formula; space group; system; method; remark; result
Mo2Te3S; Cm; -; r²SCAN+rVV10; -; mean interlayer distance 7.008 Å
lithium iron titanium oxide (LiFeTiO4); C2; neutral Ti-on-Fe antisite defect (Ti(Fe)), 28-atom cell, μ_i = μ_i(pure element); DFT-PBE; -; energy of formation -4.97 eV
CsNC; Amm2; (010) surface plane, d_slab = 11.5 Å; DFT-HSE06; -; calculated E_g 5.96 eV
NiClBr; R3m; sheet, 1 layer; PBE+D3(BJ); -; formation energy per atom -0.60 eV/atom
Al3Sb2P; I-4m2; (100) surface, 8.5 Å film; PET-OMAD-S (machine-learned potential); -; surface energy γ 0.65 J m-2
Zn4TeS2Se; Pm; -; DFT-PBEsol; -; bulk modulus 65 GPa
ZrO2 (zirconium(IV) oxide); -; thin film exposing the (100) face, about 10 Å thick, with sulfur in place of the outermost oxygen; DFT-PBE; -; ionization energy 6.57 eV
Mg3Zn2O5; C2/m; Al substituting for Zn, 1 in 6; DFT-PBEsol; -; "lattice parameter a 9.976 Å; b 3.006 Å; c-axis length 7.351 Å; average bond length at the dopant site (6 nearest neighbors) 1.977 Å; volume change per atom 0.975 %"
TaGe2; P3212; neutral C interstitial, 27-atom cell, Ta-rich; DFT-PBEsol; -; energy of formation 3.64 eV
magnesium zinc oxide (MgZn3O4); Pm-3m; -; PW91; -; volume 10.0 Å³/atom
TaMoS4; Cm; sheet, 2 layers; optB88-vdW; -; electronic DOS in a window of about ±0.2 eV centered on the Fermi energy 0.436 states/eV per atom
rock-salt HfC; Fm-3m; (110) surface, 9.8 Å film; DFT-PBEsol; -; calculated E_g 0.00 eV
GaAl2 intermetallic; P-3m1; -; rSCAN; doubtful; electronic DOS in a window of about ±0.4 eV centered on the Fermi energy 0.295 states/eV per atom
GeSi2C2Sn; P3m1; neutral O in an interstitial position (O(i)), supercell of 24 atoms; DFT-PBE; -; maximum displacement of a host atom from its unrelaxed position 0.458 Å
InAl3O6; R3; neutral O vacancy (4-fold site), 40-atom cell, from the pure elements; SevenNet-0 (machine-learned potential); -; energy of formation 4.87 eV
Co2NiSi6; P-3m1; neutral Si vacancy (next to 4 Co), 36-atom cell; DFT (LDA); -; electronic DOS in a window of about ±0.4 eV centered on the Fermi energy 0.294 states/eV per atom